First-principles data

1. TiMn2Te6 (space group C2/m): rev-vdW-DF2 distance from tellurium to the closest atom in its first coordination shell 2.648 Å, first-shell Te bond distance (max.) 2.765 Å
2. In5Te6 (space group C2/m, #12): r²SCAN distance from tellurium to the closest atom in its first coordination shell 2.987 Å, first-shell Te bond distance (max.) 3.105 Å
3. Cd3BeS2Te2 (space group Pm, #6): HSE distance from tellurium to the closest atom in its first coordination shell 2.449 Å, first-shell Te bond distance (max.) 2.876 Å
4. HfZr2STe5 (space group Cm): r2SCAN+D3(BJ) distance from tellurium to the closest atom in its first coordination shell 2.865 Å, first-shell Te bond distance (max.) 2.929 Å
5. W3Se4STe (space group Cm): r2SCAN+D3(BJ) distance from tellurium to the closest atom in its first coordination shell 2.714 Å, first-shell Te bond distance (max.) 2.715 Å
6. C5H10N2Te2 (space group C2/c, #15): r2SCAN+D3(BJ) distance from tellurium to the closest atom in its first coordination shell 2.239 Å, first-shell Te bond distance (max.) 2.251 Å